fluorite CoSi2 Σ17 (1 -5 5)/(-7 -1 1) asymmetric 61.9° grain boundary doped with interstitial carbon, site ranked 35 of 107 from the most stable by a learned potential, 0.99 solute atoms per nm² by RPBE (remark: not checked against measurements; it moved off that site as it relaxed; may depend on the cell's size) -> ΔE_seg relative to the lowest-energy bulk site in CoSi2 (negative values favor segregation) -0.36 eV